Calculations on BaNiSn3 (I4mm) with r2SCAN meta-GGA yield an ε_2^inter(3 eV) of 13 and an ε_2^inter(5 eV) of 6.4.
Calculations on Ca2AgIn (No. 225) with r2SCAN meta-GGA yield a wavelength at the reflectance minimum of 580 nm and a reflectance at the dip of 29 %.
With r²SCAN+rVV10, we obtain for C14H15ClN2OPd (No. 2) a m_h* (11° from b*) of 14 m₀ and a m_h* (6° from a) of 45 m₀.
Calculations on Sr2Ni3AuSb4 (No. 115) with r2SCAN meta-GGA yield a width of the photon-energy range with hyperbolic dispersion of 0.00 eV and a mean imaginary dielectric constant ε₂ due to interband transitions at wavelengths of 800 to 2500 nm of 30.
Calculations on Mg2ZnSi (Amm2) with r2SCAN meta-GGA yield a distance between the nearest zinc and silicon atoms of 2.41 Å, a distance between the nearest magnesium and zinc atoms of 2.71 Å and a distance between the nearest magnesium and silicon atoms of 2.73 Å.
With r2SCAN meta-GGA, we obtain for FeRuAl2 (No. 10) a mean Bader charge on iron atoms of -1.01 e, a mean Bader charge on ruthenium atoms of -2.64 e and a mean Bader charge on aluminum atoms of 1.82 e.
With r2SCAN meta-GGA, we obtain for InGa3Bi (No. 12) a R at λ = 450 nm of 82 %, a R at λ = 550 nm of 82 %, a R at λ = 633 nm of 82 % and a R at λ = 650 nm of 82 %.
Calculations on AmMg2FeH8 (No. 164) with r2SCAN meta-GGA yield a distance between the nearest iron and hydrogen atoms of 1.56 Å, a distance between the nearest magnesium and hydrogen atoms of 1.92 Å and a distance between the nearest americium and hydrogen atoms of 2.55 Å.